{"formula": "yttrium tritelluride (YTe3)", "sg": "#63", "xc": "r2SCAN+rVV10", "current spin polarization (I_maj − I_min)/(I_maj + I_min) [%]": 0.00, "Fermi velocity (RMS average) [10⁵ m/s]": 14.85, "minimum directional plasma frequency [eV]": 0.57, "product of bulk resistivity and electron mean free path [10⁻¹⁶ Ω m²]": 20.6, "minimum ρλ over the transport axes [10⁻¹⁶ Ω m²]": 13.4, "plasma frequency along the a axis [eV]": 7.23}
{"formula": "PdMg2La", "sg": "#63", "xc": "r²SCAN", "current spin polarization (I_maj − I_min)/(I_maj + I_min) [%]": 0.00, "minimum directional plasma frequency [eV]": 2.00, "free-carrier plasma frequency along the direction where it is highest [eV]": 4.05, "product of bulk resistivity and electron mean free path [10⁻¹⁶ Ω m²]": 22.1, "minimum ρλ over the transport axes [10⁻¹⁶ Ω m²]": 14.5, "ρλ figure of merit along the least favorable axis [10⁻¹⁶ Ω m²]": 44.3}
{"formula": "BaAcN4", "sg": "C2/m", "xc": "r²SCAN", "current spin polarization (I_maj − I_min)/(I_maj + I_min) [%]": 0.00, "minimum directional plasma frequency [eV]": 1.71, "free-carrier plasma frequency along the direction where it is highest [eV]": 3.19, "product of bulk resistivity and electron mean free path [10⁻¹⁶ Ω m²]": 35.9, "minimum ρλ over the transport axes [10⁻¹⁶ Ω m²]": 21.1, "ρλ figure of merit along the least favorable axis [10⁻¹⁶ Ω m²]": 61.9}
{"formula": "Sc2AsS", "sg": "#123", "xc": "r²SCAN", "current spin polarization (I_maj − I_min)/(I_maj + I_min) [%]": 0.00, "minimum directional plasma frequency [eV]": 4.64, "free-carrier plasma frequency along the direction where it is highest [eV]": 4.90, "product of bulk resistivity and electron mean free path [10⁻¹⁶ Ω m²]": 15.2, "minimum ρλ over the transport axes [10⁻¹⁶ Ω m²]": 14.8, "ρλ figure of merit along the least favorable axis [10⁻¹⁶ Ω m²]": 15.4}
{"formula": "ZnHgAg", "sg": "#107", "xc": "r2SCAN+rVV10", "current spin polarization (I_maj − I_min)/(I_maj + I_min) [%]": 0.00, "Fermi velocity (RMS average) [10⁵ m/s]": 14.11, "minimum directional plasma frequency [eV]": 6.98, "product of bulk resistivity and electron mean free path [10⁻¹⁶ Ω m²]": 10.9, "minimum ρλ over the transport axes [10⁻¹⁶ Ω m²]": 9.8, "ρλ figure of merit along the least favorable axis [10⁻¹⁶ Ω m²]": 14.1}
{"formula": "InTi3", "sg": "#139", "xc": "r²SCAN", "current spin polarization (I_maj − I_min)/(I_maj + I_min) [%]": 0.00, "minimum directional plasma frequency [eV]": 1.48, "free-carrier plasma frequency along the direction where it is highest [eV]": 2.48, "product of bulk resistivity and electron mean free path [10⁻¹⁶ Ω m²]": 26.6, "minimum ρλ over the transport axes [10⁻¹⁶ Ω m²]": 22.3, "ρλ figure of merit along the least favorable axis [10⁻¹⁶ Ω m²]": 43.0}
{"formula": "WHfBaKO6", "sg": "#216", "xc": "r2SCAN+rVV10", "current spin polarization (I_maj − I_min)/(I_maj + I_min) [%]": 0.00, "Fermi velocity (RMS average) [10⁵ m/s]": 5.38, "minimum directional plasma frequency [eV]": 3.53, "product of bulk resistivity and electron mean free path [10⁻¹⁶ Ω m²]": 21.2, "minimum ρλ over the transport axes [10⁻¹⁶ Ω m²]": 21.2, "ρλ figure of merit along the least favorable axis [10⁻¹⁶ Ω m²]": 21.2}
{"formula": "BiRbO3", "sg": "#221", "xc": "r²SCAN", "current spin polarization (I_maj − I_min)/(I_maj + I_min) [%]": 0.00, "minimum directional plasma frequency [eV]": 2.52, "free-carrier plasma frequency along the direction where it is highest [eV]": 2.52, "product of bulk resistivity and electron mean free path [10⁻¹⁶ Ω m²]": 32.0, "minimum ρλ over the transport axes [10⁻¹⁶ Ω m²]": 32.0, "ρλ figure of merit along the least favorable axis [10⁻¹⁶ Ω m²]": 32.0}
{"formula": "Zn5Cu9", "sg": "#166", "xc": "r²SCAN", "current spin polarization (I_maj − I_min)/(I_maj + I_min) [%]": 0.00, "minimum directional plasma frequency [eV]": 8.16, "free-carrier plasma frequency along the direction where it is highest [eV]": 8.35, "product of bulk resistivity and electron mean free path [10⁻¹⁶ Ω m²]": 8.4, "minimum ρλ over the transport axes [10⁻¹⁶ Ω m²]": 8.0, "ρλ figure of merit along the least favorable axis [10⁻¹⁶ Ω m²]": 9.1}
{"formula": "TaPbS3", "sg": "#62", "xc": "r²SCAN", "current spin polarization (I_maj − I_min)/(I_maj + I_min) [%]": 0.00, "minimum directional plasma frequency [eV]": 0.64, "free-carrier plasma frequency along the direction where it is highest [eV]": 3.56, "product of bulk resistivity and electron mean free path [10⁻¹⁶ Ω m²]": 37.6, "minimum ρλ over the transport axes [10⁻¹⁶ Ω m²]": 14.2, "ρλ figure of merit along the least favorable axis [10⁻¹⁶ Ω m²]": 266.6}
{"formula": "Nb2In2CS2", "sg": "R-3m", "xc": "r²SCAN", "current spin polarization (I_maj − I_min)/(I_maj + I_min) [%]": 0.00, "minimum directional plasma frequency [eV]": 2.18, "free-carrier plasma frequency along the direction where it is highest [eV]": 6.23, "product of bulk resistivity and electron mean free path [10⁻¹⁶ Ω m²]": 17.3, "minimum ρλ over the transport axes [10⁻¹⁶ Ω m²]": 12.8, "ρλ figure of merit along the least favorable axis [10⁻¹⁶ Ω m²]": 55.7}
{"formula": "CsSb2O6", "sg": "Fd-3m", "xc": "r2SCAN+rVV10", "current spin polarization (I_maj − I_min)/(I_maj + I_min) [%]": -100, "Fermi velocity (RMS average) [10⁵ m/s]": 1.21, "minimum directional plasma frequency [eV]": 0.71, "product of bulk resistivity and electron mean free path [10⁻¹⁶ Ω m²]": 125.2, "minimum ρλ over the transport axes [10⁻¹⁶ Ω m²]": 125.2, "ρλ figure of merit along the least favorable axis [10⁻¹⁶ Ω m²]": 125.2}